[r²SCAN+rVV10] Cs3Nd2BiSe6 (cesium neodymium bismuth selenide) (space group C2/m): hole effective mass along b = 1.1 m_e, effective mass of holes at 6° to the a-axis = 1.2 m_e, hole mass 6° off the ab-plane normal = 7.2 m_e